Simulation summary

## Cs2V2Al2O7 (No. 8)
PBE+U results
V/N: 19.9 Å³/atom